Calculations on KPu(SO$_{4}$)$_{2}$ [#2] with r2SCAN+U yield a Bader partial charge averaged over K sites of 0.90 e, a Bader partial charge averaged over Pu sites of 2.33 e, a Bader partial charge averaged over S sites of 4.08 e and a Bader partial charge averaged over O sites of -1.42 e.
With r2SCAN, we obtain for Li$_{3}$Cr$_{2}$ZrS$_{6}$ [#12] an electronic density of states at the Fermi level N(E$_{F}$) of 0.42 per eV per atom.
With r2SCAN+U, we obtain for Na3LiCrSbO6 [C2] an electron effective mass at 6° from the a axis of 0.52 m_e, a m$_{e}$* along b of 0.53 m_e and a m$_{e}$* at 6° from the ab-plane normal of 0.62 m_e.
Calculations on YHf$_{2}$Ir$_{2}$ [#139] with r2SCAN yield a V/N of 21.6 Å3/atom.
Calculations on Sc$_{4}$Au$_{5}$In [#123] with r2SCAN yield a n(Sc 3d) per atom summed over filled states of 1.9, a band center ε_3d − E$_{F}$ of occupied Sc states of -2.57 eV, a n(Au 5d) per atom summed over filled states of 9.6, a band center ε_5d − E$_{F}$ of occupied Au states of -5.18 eV, a n(In 5s) per atom summed over filled states of 1.4 and a band center ε_5s − E$_{F}$ of occupied In states of -5.41 eV.
Calculations on Tl$_{3}$NpBr$_{7}$ [#8] with r2SCAN+rVV10 yield a hole effective mass at 6° from the normal to the ab plane of 1.5 m_e, a m* of holes at 6° from the a-axis of 1.7 m_e and an effective mass of holes in the b direction of 9.6 m_e.
Calculations on Pd$_{2}$CuZn$_{9}$ [#2] with r2SCAN yield a ρλ product along the least favorable axis of 11.4 ×10⁻¹⁶ Ω m².
With r2SCAN, we obtain for Y$_{2}$Cu$_{4}$P$_{5}$ [#139] a position of the reflectivity dip of 410 nm and a reflectance at the dip of 33 %.
With r2SCAN, we obtain for Pd$_{12}$CuZn$_{3}$ [#123] a Bader partial charge averaged over Pd sites of -0.17 e, a Bader partial charge averaged over Cu sites of 0.32 e and a Bader partial charge averaged over Zn sites of 0.58 e.
Calculations on MnV$_{2}$O$_{6}$ [#12] with r2SCAN+U yield a magnetic polarization J of 0.50 T.
With r2SCAN, we obtain for NpV$_{2}$PoO$_{8}$ [#44] a magnetic moment on the neptunium atom of 3.04 Bohr magnetons and a magnetic moment on the polonium atom of 0.03 Bohr magnetons.
With r2SCAN, we obtain for YTaRh$_{2}$ [#123] (remark: metallic, and in good metals electrons carry most of the heat) a bulk/shear modulus ratio of 3.51, a longitudinal speed of sound of 4.38 km s⁻¹, a transverse acoustic velocity of 1.99 km s⁻¹, a v$_{m}$ of 2.24 km s⁻¹, a T$_{Debye}$ of 254 K and a κ$_{min}$ of 0.67 W/m-K.
Calculations on MgZnGa2 [Pnma] with r2SCAN yield a ρλ product along the least favorable axis of 26.6 ×10⁻¹⁶ Ω m².
Calculations on C$_{13}$H$_{14}$N$_{6}$O$_{6}$ [#2] with r2SCAN+rVV10 yield a n(C 2p) per atom summed over filled states of 2.4, an occupied C 2p band center relative to the valence band maximum of -5.60 eV, a n(H 1s) per atom summed over filled states of 0.6, an occupied H 1s band center relative to the valence band maximum of -5.91 eV, a n(O 2p) per atom summed over filled states of 4.6 and an occupied O 2p band center relative to the valence band maximum of -3.76 eV.
With r2SCAN, we obtain for Ni6ZnAl5 [Cmmm] an interband ε$_{2}$ at 0.5 eV of 11, an interband ε$_{2}$ at 0.75 eV of 3.6, an interband ε$_{2}$ at 1 eV of 3.0, an interband ε$_{2}$ at 1.25 eV of 4.9, an interband ε$_{2}$ at 1.5 eV of 5.4 and an interband ε$_{2}$ at 2 eV of 6.9.
Calculations on triclinic C6H11AlCl2O [P-1] with r2SCAN+rVV10 yield a Bader partial charge averaged over Al sites of 2.51 e, a Bader partial charge averaged over H sites of 0.01 e, a Bader partial charge averaged over C sites of 0.08 e, a Bader partial charge averaged over O sites of -1.48 e and a Bader partial charge averaged over Cl sites of -0.82 e.
With r2SCAN, we obtain for CaSc [#129] a V/N of 32.9 Å3/atom.
With r2SCAN, we obtain for tetragonal Rh4PrB4 [P4_2/nmc, tetragonal] a n(Pr 5d) per atom summed over filled states of 2.1, a band center ε_5d − E$_{F}$ of occupied Pr states of -3.54 eV, a n(Rh 4d) per atom summed over filled states of 8.1, a band center ε_4d − E$_{F}$ of occupied Rh states of -3.43 eV, a n(B 2p) per atom summed over filled states of 2.4 and a band center ε_2p − E$_{F}$ of occupied B states of -4.52 eV.
Calculations on FrCm$_{2}$Cl$_{8}$ [#65] with r2SCAN+rVV10 yield a Cm 6d orbital occupancy per atom of 1.7, a Cm 5f orbital occupancy per atom of 7.1, a mean energy of the occupied curium 5f states measured from E$_{F}$ of -1.97 eV, a n(Cl 3p) per atom summed over filled states of 5.4 and a band center ε_3p − E$_{F}$ of occupied Cl states of -2.25 eV.
With r2SCAN+rVV10, we obtain for Sr$_{2}$YGeSe$_{5}$ [#36] an average QTAIM atomic volume of Sr of 19.7 Å^3, an average QTAIM atomic volume of Y of 15.5 Å^3, an average QTAIM atomic volume of Ge of 16.8 Å^3 and an average QTAIM atomic volume of Se of 34.6 Å^3.
Calculations on BiIn2Se4 [Imma] with r2SCAN+rVV10 yield an average QTAIM atomic volume of Bi of 24.0 Å^3, an average QTAIM atomic volume of In of 21.7 Å^3 and an average QTAIM atomic volume of Se of 34.2 Å^3.
With r2SCAN, we obtain for TaNiRhPd [#47] an interband ε$_{2}$ at 0.5 eV of 8.0, an interband ε$_{2}$ at 0.75 eV of 14, an interband ε$_{2}$ at 1 eV of 25, an interband ε$_{2}$ at 1.25 eV of 31, an interband ε$_{2}$ at 1.5 eV of 39 and an interband ε$_{2}$ at 2 eV of 46.
Calculations on Ti2IrPdAl2 [P-6m2] with r2SCAN yield a N(E$_{F}$) with SOC of 0.76 per eV per atom.
With r2SCAN, we obtain for LaFe$_{3}$Si$_{2}$ [#194] an optical reflectivity R at 450 nm of 48 %, an optical reflectivity R at 550 nm of 51 %, an optical reflectivity R at 633 nm of 54 % and an optical reflectivity R at 650 nm of 54 %.
With r2SCAN+SOC, we obtain for BaHTe [#160] a SOC-induced valence-band spin splitting of 0.00 meV, a spin splitting of the conduction band of 0.00 meV and a linear spin-splitting coefficient of the conduction band of 0.13 eV Å.
With r2SCAN+rVV10, we obtain for In$_{2}$SnI$_{2}$Br$_{2}$ [#12] an E_above_hull of 48 meV per atom, a crystal binding energy relative to isolated atoms of 2.70 eV/atom, a theoretical density of 4.96 g/cm3 and a formation energy with SOC of -0.597 eV/atom.
Calculations on Cs$_{2}$Li$_{2}$RhO$_{4}$ [#71] with r2SCAN yield a separation of the two highest valence bands in the VBM spin channel of 0.23 eV.
Calculations on Sr$_{3}$Ti$_{2}$NbO$_{9}$ [#164] with r2SCAN+U (remark: metallic, and in good metals electrons carry most of the heat) yield a bulk/shear modulus ratio of 1.68, a longitudinal speed of sound of 7.92 km s⁻¹, a transverse acoustic velocity of 4.56 km s⁻¹, a v$_{m}$ of 5.07 km s⁻¹, a T$_{Debye}$ of 652 K and a κ$_{min}$ of 1.8 W/m-K.
Calculations on CeAgVO$_{5}$ [#15] with r2SCAN yield an electric field gradient (EFG) V$_{zz}$ at silver nuclei of -11.3 ×10²¹ V/m², a η$_{Q}$(Ag) of 0.58, an electric field gradient (EFG) V$_{zz}$ at cerium nuclei of -11.3 ×10²¹ V/m², a η$_{Q}$(Ce) of 0.53, an electric field gradient (EFG) V$_{zz}$ at vanadium nuclei of -0.93 ×10²¹ V/m² and a η$_{Q}$(V) of 0.53.
Calculations on RbLiThTe$_{3}$ [#63] with r2SCAN+rVV10 yield an elastic constant C$_{44}$ of 6.6 GPa, an elastic constant C$_{55}$ of 19.1 GPa and an elastic constant C$_{66}$ of 16.2 GPa.
With r2SCAN, we obtain for ScTi$_{2}$PtN [#140] a shear modulus μ of 100 GPa, an elastic modulus (E) of 255 GPa, a Poisson's ratio of 0.27, a theoretical density of 8.05 g/cm3, a bulk modulus under hydrostatic loading of 189 GPa and an elastic anisotropy index Aᵁ of 0.03.
Calculations on Ac$_{2}$FeIrO$_{8}$ [#2] with r2SCAN+U shifted to the HSE06 gap yield a calculated absorption onset relative to the band gap of 0.11 eV, an energy at which direct absorption first reaches 10 per micrometre of 1.64 eV, an optical absorption coefficient for vertical transitions at a wavelength of 589 nm of 17 per μm and a η$_{max}$ of an ideal 0.5 μm thick solar cell (direct transitions only) of 29.9 %.